Compound, Symmetry, Case, Theory, Result
tetragonal Zr₂Co₂Pb, P4/mbm, -, r²SCAN, ΔEf -0.26 eV atom⁻¹
rhombohedral SnSb₂Te₄, R-3m, point defect V_{Te}⁰, r²SCAN+rVV10, change in total cell magnetization due to one vacancy 0.00 μ_B
orthorhombic Ca₂Ge, -, -, r²SCAN, ΔEf -0.72 eV atom⁻¹
rhombohedral CaIn₂Se₄, R-3m, -, r²SCAN+rVV10, ρ_calc 4.77 g/cm³; formation energy ΔEcp relative to the most competing phases 34 meV per atom; cohesive energy Ec 3.73 eV atom⁻¹
orthorhombic FeNb₂O₆, Pbcn, -, r²SCAN, ΔEf -2.58 eV atom⁻¹
hexagonal Y₃Rh₂Au₃, P-62m, (11-21) surface plane, r²SCAN, r²SCAN ΔE_ads(H) -0.63 eV; DFT-r2SCAN CO adsorption energy -1.855 eV; ΔE(H*) − ΔE(CO*) computed with r2SCAN 1.22 eV
orthorhombic CaCd₃O₄, Cmmm, -, HSE, ΔEf -1.54 eV atom⁻¹
YWN2, P-1, -, HSE, calculated band gap Eg 0.40 eV
trigonal InSb₄Te₇, P-3m1, -, r²SCAN+rVV10, bulk modulus 33 GPa
ScTi9N9, P-1, dilute Sr solute, r²SCAN, solution enthalpy ΔH_sol of strontium 3.40 eV; enthalpy of solution of Sr at saturation 3.40 eV; volume change per Sr solute atom 12.2 Å^3
monoclinic ScTi₅N₄, C2/m, -, r²SCAN, r²SCAN ΔE_ads(H) -1.001 eV
monoclinic Tl₃BiTe, P2₁/m, -, r²SCAN, bulk modulus 19 GPa
trigonal Ca₂₄Co₅TiO₃₆, P-3, -, r²SCAN+U, ΔEf -2.78 eV atom⁻¹
hexagonal V₃₆CrRh₁₇C₁₈, P-6m2, -, r²SCAN, G-modulus 109 GPa; Young's modulus (Y) 285 GPa
monoclinic KEuAsSe₃, P2₁/c, (100) surface plane, r²SCAN+rVV10, IP 2.64 eV
Bi3Al5O12, Ia-3d, -, r²SCAN, ε∞ (polaron model input) 4.54; static relative permittivity εs entering the polaron model 35.1; mode-averaged longitudinal polar-optical phonon energy 57 meV